Computed values

Formula; Theory; Remark; Result
ZrTe3(001)/SrGd2O4(001) interface; r2SCAN+rVV10; this method failed a lab check: work of separation; W_sep 0.52 J/m2
WC(10-11)/hexagonal MoS2(0001) interface; r2SCAN+rVV10; this method failed a lab check: work of separation; W_sep 1.56 J/m2
Pnnm NiSb2(010) on I4/mmm TiGa3(112); r2SCAN+rVV10; -; "W_sep 1.57 J/m2; shortest nearest-neighbor distance across the interface 2.61 Å; junction contact potential 0.55 eV"
ScNi2(100)/Pd3B(110) interface; r2SCAN+rVV10; -; "W_sep 4.38 J/m2; shortest nearest-neighbor distance across the interface 1.98 Å; junction contact potential -1.63 eV"
Pnma GeS(100) on P63mc CdS(11-20); r2SCAN+rVV10; -; "W_sep 0.29 J/m2; shortest nearest-neighbor distance across the interface 2.88 Å; dipole-induced potential shift at the interface -0.40 eV"
V3Sn(100)/Ca2Ge(001) interface; r2SCAN+rVV10; this method failed a lab check: work of separation; W_sep 1.87 J/m2
Cu3Sn(001)/SrBi2Ta2O9(110) interface; r2SCAN+rVV10; this method failed a lab check: work of separation; W_sep 0.78 J/m2
Nb(110)/lithium niobate-structured LiTaO3(10−10) stack; r2SCAN+rVV10; this method failed a lab check: a work of adhesion's change between two substrates; "W_sep 2.07 J/m2; min(W_sep, 2γ_metal) 2.07 J/m2; θc 100 degrees"
Ca2Si(100)/MgO(100) interface; r2SCAN+rVV10; -; "W_sep 0.51 J/m2; shortest nearest-neighbor distance across the interface 2.37 Å; dipole-induced potential shift at the interface 0.53 eV"
K2PdCl4(001)/MgTe2(100) interface; r2SCAN+rVV10; -; "W_sep 0.20 J/m2; shortest nearest-neighbor distance across the interface 3.50 Å; dipole-induced potential shift at the interface -1.08 eV"
Ni3Se2(10-11)/Ba2PCl(10-14) interface; r2SCAN+rVV10; this method failed a lab check: work of separation; W_sep 1.01 J/m2
LiTa3O8(110)/InAs(110) interface; r2SCAN+rVV10; -; "W_sep 0.34 J/m2; shortest nearest-neighbor distance across the interface 2.22 Å; dipole-induced potential shift at the interface -0.95 eV"
Os(0001)/ZrO2(−111) (baddeleyite type) stack; r2SCAN+rVV10; this method failed a lab check: a work of adhesion's change between two substrates; "W_sep 1.55 J/m2; min(W_sep, 2γ_metal) 1.55 J/m2; θc 125 degrees"
TiC(100)/Tc(10-10) interface; r2SCAN+rVV10; -; "W_sep 3.82 J/m2; shortest nearest-neighbor distance across the interface 2.11 Å; junction contact potential 0.04 eV"
Ti2AlN(0001)/triclinic HfZrO4(001) [baddeleyite (001)] interface; r2SCAN+rVV10; this method failed a lab check: work of separation; W_sep 2.95 J/m2
Gd2O3(110)/MgSe2(110) interface; r2SCAN+rVV10; -; "W_sep 1.09 J/m2; shortest nearest-neighbor distance across the interface 1.92 Å; dipole-induced potential shift at the interface -2.09 eV"